ωB97M-V/SMD//B3LYP-D4 run on aqueous cleavage of the Si-O bond of Si(OH)-O at a corner of the cube Si8O12, whose other corners bear H (a cluster model of SiO2) by HF with H3O⁺, 3 extra explicit H2O, [preassociated etchant] = 1 M, associative mechanism (remark: this method missed its lab check) finished: gas-phase electronic part of the Gibbs energy barrier at 25 °C = 7.1 kJ/mol, continuum solvation part of the Gibbs energy barrier at 25 °C = 18.7 kJ/mol, zero-point part of the Gibbs energy barrier at 25 °C = 7.4 kJ/mol, thermal enthalpy part of the Gibbs energy barrier at 25 °C = 3.6 kJ/mol, entropic (-TΔS) part of the Gibbs energy barrier at 25 °C = 48.5 kJ/mol
ωB97M-V/SMD//B3LYP-D4 run on aqueous cleavage of the Si-O bond of Si(CH2SiH3)(OH)2-OSiH3 (a cluster model of a low-k film or a silane's monolayer) by acid hydrolysis with H3O⁺, microsolvated by 3 extra waters, 1 mol/L etchant, associative route (remark: this method missed its lab check; probably too high, as the hydronium must stay beside the bond) finished: gas-phase electronic part of the Gibbs energy barrier at 25 °C = 5.5 kJ/mol, continuum solvation part of the Gibbs energy barrier at 25 °C = 27.9 kJ/mol, zero-point part of the Gibbs energy barrier at 25 °C = 6.2 kJ/mol, thermal enthalpy part of the Gibbs energy barrier at 25 °C = -3.6 kJ/mol, entropic (-TΔS) part of the Gibbs energy barrier at 25 °C = 62.4 kJ/mol
ωB97M-V/SMD//B3LYP-D4 run on aqueous-phase reaction of H2O with Ge(GeH₃)F₂-GeH₃ (Ge cluster model) that breaks the Ge-Ge bond, pure water, 3 explicit water molecules added, direct reaction, no adduct formed (remark: this method missed its lab check; ωB97M-V's barriers for Ge and SiGe are far above those from measured etch rates) finished: gas-phase electronic part of the Gibbs energy barrier at 25 °C = 125.9 kJ/mol, continuum solvation part of the Gibbs energy barrier at 25 °C = -27.0 kJ/mol, zero-point part of the Gibbs energy barrier at 25 °C = -0.1 kJ/mol, thermal enthalpy part of the Gibbs energy barrier at 25 °C = -1.2 kJ/mol, entropic (-TΔS) part of the Gibbs energy barrier at 25 °C = 46.1 kJ/mol
ωB97M-V/SMD//B3LYP-D4 run on aqueous cleavage of the Si-O bond of Si(OH)3-OAl(OH)3⁻ (a cluster model of a silicate of Al) by water, microsolvated by 3 additional waters, in pure water, associative channel (remark: this method missed its lab check; the metal has fewer neighbors than in many solids, so may react far more easily than its film; the metal may hold too few waters; forms with a further bridge, which can be much lower, were left out) finished: gas-phase electronic part of the Gibbs energy barrier at 25 °C = 140.9 kJ/mol, continuum solvation part of the Gibbs energy barrier at 25 °C = -27.6 kJ/mol, zero-point part of the Gibbs energy barrier at 25 °C = -6.8 kJ/mol, thermal enthalpy part of the Gibbs energy barrier at 25 °C = -3.7 kJ/mol, entropic (-TΔS) part of the Gibbs energy barrier at 25 °C = 7.0 kJ/mol